First-principles data

At the rVV10 level, a sheet of MnRuSe2 (P-4m2) (1 layer) shows a net magnetic moment of 0.52 μB/atom. At the DFT (r2SCAN) level, the (110) surface of CoCu2Al2 (I4mm) (4.2 Å film) shows a net magnetic moment of 0.31 μB/atom. According to DFT (PBEsol), Hf2CrRh (P4/mmm, tetragonal) has a net magnetic moment of 0.21 μB/atom. At the DFT (r2SCAN) level, Pt3Ni4 (R3m, rhombohedral) shows a net magnetic moment of 0.62 μB/atom. According to hybrid DFT (HSE06), ScHfIrCo (F-43m, cubic) has a net magnetic moment of 0.26 μB/atom. According to DFT (PBEsol), the (100) surface of Ba2CrO3F (P4/nmm) (9.8 Å film) has a net magnetic moment of 0.43 μB/atom. At the DFT (r2SCAN) level, BaWFeP2 (I-4m2, tetragonal) shows a net magnetic moment of 0.48 μB/atom. At the DFT (PBEsol) level, a (100)-oriented surface of CoPdSi (P4/nmm, tetragonal) (10.5 Å thin film) shows a net magnetic moment of 0.13 μB/atom.